Calculated properties

the gas-phase dissociation InMe2(CF3)⁻ → InMe(CF3) + CH3⁻ was studied in ωB97M-V//ωB97X-D3(BJ) (remark: not checked against measurements), where its dissociation energy (T = 0 K) equals 3.62 eV.
the gas-phase dissociation Ru(CO)4(PMe3)⁺ → Ru(CO)3(PMe3)⁺ + CO was studied in ωB97M-V//ωB97X-D3(BJ) (remark: not checked against measurements; far from the other functionals), where its dissociation energy (T = 0 K) equals 1.12 eV.
the breakup of the free negative ion SnCl3(OSiH3)⁻ into SnCl2(OSiH3) and Cl⁻ fragments was studied in ωB97M-V//ωB97X-D3(BJ) (remark: not checked against measurements), where its dissociation energy (T = 0 K) equals 2.43 eV.
the unimolecular decomposition GaI⁻ → Ga⁻ + I in vacuum was studied in ωB97M-V//ωB97X-D3(BJ) (remark: not checked against measurements; an atom's spin-orbit lowering may be too small), where its dissociation energy (T = 0 K) equals 3.65 eV.
gas-phase bond cleavage of the SeH cation yielding Se + H⁺ was studied in ωB97M-V//ωB97X-D3(BJ) (remark: not checked against measurements), where its dissociation energy (T = 0 K) equals 6.87 eV.
the gas-phase dissociation SiBr(NMe2)2⁻ → Si(NMe2)2 + Br⁻ was studied in ωB97M-V//ωB97X-D3(BJ) (remark: not checked against measurements), where its dissociation energy (T = 0 K) equals 0.72 eV.
the gas-phase reaction CrOBr⁻ → CrO⁻ + Br was studied in ωB97M-V//ωB97X-D3(BJ) (remark: not checked against measurements; a ground state's spin is unsure), where its dissociation energy (T = 0 K) equals 4.52 eV.
Within ωB97M-V//ωB97X-D3(BJ), the gas-phase dissociation CrO2H(OiPr)⁺ (rearranged) → CrO2H⁺ (rearranged) + OiPr (remark: not checked against measurements; the double hybrid and the other functionals disagree) is found to have a dissociation energy (T = 0 K) of 3.29 eV.
the gas-phase dissociation Al(allyl)⁺ (rearranged) → Al⁺ + allyl was studied in ωB97M-V//ωB97X-D3(BJ) (remark: not checked against measurements), where its dissociation energy (T = 0 K) equals 0.89 eV.
the gas-phase dissociation MoCpH(CO)2⁺ → MoH(CO)2 + Cp⁺ was studied in ωB97M-V//ωB97X-D3(BJ) (remark: not checked against measurements), where its dissociation energy (T = 0 K) equals 5.63 eV.
Within ωB97M-V//ωB97X-D3(BJ), removal of one neutral NH2 fragment from the free CuCl(NH2)⁻ ion to leave CuCl⁻ (remark: not checked against measurements; the double hybrid and the other functionals disagree) is found to have a dissociation energy (T = 0 K) of 3.70 eV.
Within ωB97M-V//ωB97X-D3(BJ), the gas-phase dissociation TaF4(NHMe)⁺ → TaF4 + NHMe⁺ (rearranged) (remark: not checked against measurements) is found to have a dissociation energy (T = 0 K) of 0.63 eV.
Within ωB97M-V//ωB97X-D3(BJ), the gas-phase dissociation AlH3(NEtMe2)⁺ → AlH2(NEtMe2) + H⁺ (remark: not checked against measurements) is found to have a dissociation energy (T = 0 K) of 8.84 eV.
Within ωB97M-V//ωB97X-D3(BJ), the gas-phase dissociation GeMe(OMe)3⁺ → Ge(OMe)3⁺ + CH3 (remark: not checked against measurements) is found to have a dissociation energy (T = 0 K) of 1.32 eV.
Within ωB97M-V//ωB97X-D3(BJ), loss of S⁺ from gas-phase H2CS⁺ leaving neutral CH2 (remark: not checked against measurements) is found to have a dissociation energy (T = 0 K) of 6.79 eV.
the gas-phase dissociation SrCp2⁻ → SrCp + Cp⁻ was studied in ωB97M-V//ωB97X-D3(BJ) (remark: not checked against measurements), where its dissociation energy (T = 0 K) equals 2.31 eV.